K₂Cu₂HfS₄ (C222) by DFT-HSE06 -> calculated band gap 3.17 eV